Calculated properties

rev-vdW-DF2 run on CH3-covered Si/Ti-terminated C54-TiSi2(131) (a < b < c setting), 1.11 nm² surface supercell (remark: not checked against measurements; the surface itself rearranges; at best metastable in rev-vdW-DF2) finished: mean adsorption energy per adsorbate (negative if bound) (11.8 per nm²) = -1.64 eV
r2SCAN-D4//ωB97X-D3(BJ) run on gas-phase dissociative ionization e⁻ + S(OH)(OiPr) → S(OiPr) + OH⁺ + 2 e⁻ (remark: not checked against measurements) finished: thermochemical threshold energy at 0 K = 15.97 eV
HSE06 run on interstitial H in amorphous In-Ga-Zn oxide (In:Ga:Zn = 4:1:1), mean over samples (remark: a learned potential made the glass; the activation energy is too high, to judge by measurements) finished: long-range migration barrier from the deepest site (charge +1) = 1.41 eV
HSE06 on r2SCAN geometries run on amorphous mixed oxide of indium, gallium and zinc in the atomic proportions 3:1:2, O atom (bonded to 1 In and 2 Zn at 1.90 to 2.16 Å), defect-free quenched configuration #4 (remark: such values missed their lab check; a learned potential made the glass) finished: quadrupole coupling C_Q of ¹⁷O = 3.18 MHz
RPBE ΔSCF on r2SCAN+rVV10 geometries run on adsorbate-free Ru(0001), C atom (in C6H6N; bonded to H and 2 C, and to Ru of the surface; C-C 1.43 to 1.44 Å, C-surface Ru 2.17 Å; one of 3 alike) of the adsorbed product of the step aniline → NHPh* + H* (aniline dissociates at a bond to H), at a coverage of 0.99/nm² (remark: not checked against measurements; the product may have lower forms) finished: core-level C 1s binding-energy shift (relative to C bonded to H and 2 C in gaseous aniline, 1.39 and 1.40 Å from its heavy neighbours, after adding the adsorbate-free surface's work function) = -0.70 eV
r2SCAN-D4/SMD//B3LYP-D4 run on borosilicate glass B-O scission by H2SO4 (aqueous, cluster model B(OH)2-OSi(OH)3), associative route in 1 M pre-associated etchant with 3 extra explicit solvent waters (remark: this method missed its lab check) finished: Gibbs energy barrier at 25 °C (largest rise from the reactants or any minimum reached first) = 55.8 kJ/mol, log10 of the Eyring rate per bond in s⁻¹ (25 °C, 1 mol/L of preassociated etchant) = 3.0
rev-vdW-DF2 on r2SCAN+rVV10 geometries run on Si4O5N2 glass, one N2 molecule, energetically preferred site in one glass model, centered 2.83 Å from the nearest atom of the unperturbed network, closest approach N–O at 2.75 Å (remark: not checked against measurements; a learned potential made the glass) finished: solution energy (from the free gas, negative if bound) = -0.02 eV
r2SCAN+rVV10//rev-vdW-DF2 run on overall reaction Mo(PF3)6(g) + 18 HCHO(g) → Mo(s) + 18 CO(g) + 6 PH3(g) + 18 HF(g) (remark: this method missed its lab check, putting depositions too far uphill) finished: electronic reaction energy = 21.03 eV, reaction free energy with each gas at 1 bar (200 °C) = 2.87 eV, reaction free energy with each gas at 1 bar (300 °C) = -0.51 eV, reaction free energy with each gas at 1 bar (400 °C) = -3.88 eV
harmonic transition-state theory on r2SCAN+rVV10//rev-vdW-DF2 run on the reaction ZnI* + H* → Zn* + HI* on Cu(111) (remark: the same calculation in rev-vdW-DF2 missed its lab check on barriers; a lower minimum lies just before the saddle; only an estimate, as no saddle converged) finished: log10 of the forward rate constant in s⁻¹ (200 °C, per site at unit coverages) = -4.3, log10 of the forward rate constant in s⁻¹ (300 °C, per site at unit coverages) = -1.0, log10 of the forward rate constant in s⁻¹ (400 °C, per site at unit coverages) = 1.3
r2SCAN run on low-density non-crystalline InGaZnO4 (mass density 5.53 g/cm³), 11 O atoms (those within 4 Å of the defect) at an O vacancy holding one H (charge -1; as H on metal; the missing O was bonded to 1 Ga and 2 Zn; nearest metals Ga at 1.6 Å, Zn at 2.4 Å, Zn at 2.8 Å, Zn at 3.3 Å and Ga at 3.3 Å) (remark: not checked against measurements; a learned potential made the glass; metals trap two of the electrons, and in HSE06 such forms are almost never as stable as charge +1; without the cell's charged background, about 0.2 eV higher per unit of positive charge) finished: mean initial-state O 1s binding-energy shift (relative to the same atoms without the defect) = -0.14 eV
HSE06-D3(BJ)//r2SCAN+rVV10 run on otherwise Cl-covered Si(001)-(2×1) with SB steps (rebonded), reaction Cl* + H* → HCl(g) (recombinative desorption) at two neighbouring rebonded atoms at a step's foot (Ge-Cl and Ge-H), surface cell area 4.73 nm² (remark: not checked against measurements; a state with two lone dangling bonds may have a lower, spin-polarized form) finished: reaction energy (to the separated products) = 2.32 eV, reaction energy (to the adsorbed products, before desorption) = 1.82 eV, desorption energy of the gaseous product = 0.50 eV
transition-state theory on r2SCAN+rVV10 run on Zn2SiO4 glass, reaction Si-O + H2O → Si-OH + H-O of one molecule with one Si-O bond, one site chosen for a low-lying TS, bond length 1.62 Å, attacked Si neighbors: 4 O, leaving O neighbors: 1 Si + 2 Zn, angles to the bond: 95°, 142° (remark: not checked against measurements; a learned potential made the glass; other bonds change too; the search is unsure in glasses with a metal; includes the molecule's move from another atom, where it may react more easily; rough, as the saddle's unstable mode wasn't resolved; the attacked bond doesn't fully break; no tunnelling or back reaction) finished: log10 of the rate constant in s⁻¹ (once the molecule is beside the bond, 400 °C) = 8.0, log10 of the rate constant in s⁻¹ (once the molecule is beside the bond, 900 °C) = 10.1
rev-vdW-DF2 run on Ti(C2H4)(CH3)Cl2* → Ti(CH3)Cl2* + C2H4* on Al-terminated γ-TiAl(110) (remark: this method puts whole depositions too far uphill) finished: reaction energy (each species adsorbed separately) = 0.50 eV
HSE06 on r2SCAN geometries run on amorphous mixed oxide of indium, gallium and zinc in the atomic proportions 4:2:3, O atom (bonded to 2 In and 1 Ga; 3.35 Å from the defect) at interstitial H (charge -1; as H on metal; nearest metals Ga at 1.6 Å, Zn at 2.0 Å, In at 2.7 Å, Zn at 3.0 Å and Zn at 3.3 Å) (remark: such values missed their lab check; a learned potential made the glass; usually not the lowest form at this charge) finished: quadrupole coupling C_Q of ¹⁷O = 4.99 MHz
DD-PBE0 on HSE06 geometries run on diamond cubic Si, Ga_Si–V_Si center, charge 0, spin 1/2, about Cs symmetry, nucleus: Ga with 3 Si at 2.37 to 2.38 Å, part of the defect, 4.06 Å from the atom with the most spin finished: net spin on the atom (in its Voronoi cell) = 0.004 electrons
DD-PBE0 on r2SCAN+rVV10 geometries run on perovskite BaTiO3, (110) film at 0% biaxial strain, space group R3m (remark: not checked against measurements) finished: calculated band gap = 3.9 eV
binary-encounter-Bethe (BEB) theory on Hartree-Fock orbitals with an ωB97M-V threshold run on gaseous Ru(acac)2, name: bis(acetylacetonato)ruthenium (remark: not checked against measurements; Hartree-Fock's electronic state may differ from DFT's) finished: electron-impact ionization rate coefficient (Maxwellian electrons, kT = 2 eV) = 1e-15 m³/s, electron-impact ionization rate coefficient (Maxwellian electrons, kT = 3 eV) = 6.6e-15 m³/s, electron-impact ionization rate coefficient (Maxwellian electrons, kT = 5 eV) = 4e-14 m³/s, electron-impact ionization rate coefficient (Maxwellian electrons, kT = 10 eV) = 2.1e-13 m³/s
harmonic transition-state theory on RPBE//rev-vdW-DF2 run on transfer of SiH3 from adsorbed cyclo[C(CH2CH3)(SiH3)CHCHCHCH] to the Si-terminated (111) face of CoSi2 to leave an adsorbed EtCp ligand (remark: the reactant is unbound in this method, so this means little) finished: log10 of the forward rate constant in s⁻¹ (200 °C) = 3.8, log10 of the forward rate constant in s⁻¹ (300 °C) = 5.3, log10 of the forward rate constant in s⁻¹ (400 °C) = 6.3
PBE0-D3(BJ)//ωB97X-D3(BJ) run on gaseous PMe3, name: trimethylphosphine finished: vertical ionization energy = 8.36 eV
r2SCAN+rVV10 run on α-cristobalite SiO2(101) with 2.4 OSiMe3 and 2.4 OH per nm², band of the antisymmetric C-H stretch of CH3 bonded to Si (24 modes per cell), 1.6 nm² cell (remark: not checked against measurements; one of several forms of this termination) finished: infrared intensity (per cell, field normal to the surface) = 40 km/mol
r2SCAN+rVV10 run on V_O centre in the near-interface region of the Al2O3/4H-SiC(0001) system, 0.8 Å into the amorphous Al2O3 from interface 1, the Si face, (0001), of 4H-SiC against Al2O3, total charge 0, reaction: the O vacancy + H2 → 2 H on its cations (remark: one path at one site in one model; not checked against measurements) finished: forward barrier = 1.02 eV, reverse barrier = 1.38 eV, reaction energy (final less initial state) = -0.36 eV
r2SCAN run on t-phase ZrO2 (P42/nmc) with 3.12% Ca (cation-site basis) and 1.56% compensating O vacancies (O-site basis), -1% biaxial strain relative to the polar phase's (001) plane, lowest-energy orientation for this phase, one Zr31CaO63 SQS cell (remark: not checked against measurements) finished: mean optical permittivity = 5.01
r2SCAN run on Ga dangling bond (two As and one O neighbours) near the interface of Al2O3 on Ga-terminated GaAs(001), 0.8 Å into the GaAs from interface 1, the upper cation-terminated (001) face of GaAs against Al2O3, total charge 0, reaction: Ga-H + HF → Ga-F + H2 (remark: one path at one site in one model; the products have a lower arrangement; not checked against measurements) finished: reverse barrier = 1.38 eV
r2SCAN run on hexagonal GaN, Ga_N defect, spin state with total moment 0 μB for defect charge +4 and 1 μB for defect charge +3 (remark: one charge is never the lowest (negative U); such barriers missed their lab check, and real ones can be far lower) finished: Marcus capture barrier (electron capture at charge +4) = 0.67 eV, classical capture barrier from the configuration-coordinate curves (hole capture at charge +3) = 0.02 eV, Marcus capture barrier (hole capture at charge +3) = 0.02 eV
r2SCAN+rVV10 run on pseudomorphic Os on Mg(0001), 2 monolayers finished: work function = 4.77 eV, shortest distance from the first layer to substrate Mg = 2.79 Å, magnitude of the top layer's Hirshfeld spin moment per atom = 0.37 μB, top layer's d-band centre relative to the Fermi level = -1.51 eV
r2SCAN+rVV10 run on non-polar orthorhombic (Pbcn) Hf0.5Zr0.5O2 with Sc on 6.25% of the cation sites, compensating vacancies on 1.56% of the O sites and uncompensated vacancies on 1.56% of the O sites, cell and ions relaxed to zero stress, single Hf15Zr15Sc2O62 SQS cell (remark: an electronic state is unsure) finished: effective coordination number of O = 2.9, mean bond length of O = 2.084 Å
PBEsol ΔSCF on r2SCAN+rVV10 geometries run on clean (010) face of orthorhombic NiSi (Pnma, shortest axis b), Al atom (in C2H6Al; bonded to H and 2 C, and to 2 Ni of the surface) of reacted AlMe3 (split into C2H6Al (on Ni and Si) and CH3 (on Si)), at a coverage of 0.89/nm² (remark: not checked against measurements; the thin slab distorts; the surface is metastable, as it has a lower form; other products may be lower) finished: core-level Al 2p3/2 binding-energy shift (relative to Al bonded to 3 C in gaseous AlMe3, after adding the adsorbate-free surface's work function) = -2.22 eV
r2SCAN+rVV10 run on hydroxylated monoclinic ZrO2(-111), with 4.5 bridging OH per nm², P atom (in C4H10O3P; bonded to 3 O and C) of reacted BuPO3H2 (split into C4H10O3P (on Zr) and H (on O)), coverage 0.75 per nm² (remark: other products may be lower) finished: shortest bond length P-O = 1.50 Å, longest bond length P-O = 1.63 Å, bond length P-C = 1.79 Å, height above the adsorbate-free surface's top heavy atom = 1.4 Å
binary-encounter-Bethe (BEB) theory on Hartree-Fock orbitals with an ωB97M-V threshold run on gaseous Nb(NH2), name: amidoniobium (remark: not checked against measurements; Hartree-Fock's electronic state may differ from DFT's) finished: peak total electron-impact ionization cross section = 9.13 Å², electron energy at the peak of the ionization cross section = 60 eV
r2SCAN-D4//ωB97X-D3(BJ) run on gas-phase DEA pathway from IrCl2(NH2) to the fragment anion NH2⁻ and its neutral counterpart IrCl2 (remark: not checked against measurements) finished: thermochemical threshold energy at 0 K = 2.15 eV
scalar-relativistic CCSD(T) run on free pair of neutral chlorine and rubidium atoms, energy: CM frame, scattering: classical, potential: repulsive part, state: lowest found (remark: not checked against measurements) finished: momentum-transfer cross section (at 100 eV) = 4.25 Å², momentum-transfer cross section (at 300 eV) = 2.46 Å², momentum-transfer cross section (at 1000 eV) = 1.16 Å²
r2SCAN ΔSCF run on bixbyite In2O3, F_O–V_In center, charge -2, on the In site with 6 O at 2.18 Å, atom: In with 5 O at 2.10 to 2.24 Å and 1 F at 2.21 Å, 2.2 Å from the defect (remark: such values missed their lab check, which had only other elements) finished: core-level In 3d binding-energy shift (relative to the same site in the perfect crystal) = -0.52 eV, core-level In 3d binding-energy shift (relative to the mean over In's sites in the perfect crystal) = -0.50 eV, initial-state part of the In 3d shift (relative to the same site in the perfect crystal) = -0.57 eV, final-state (screening) part of the In 3d shift (relative to the same site in the perfect crystal) = 0.05 eV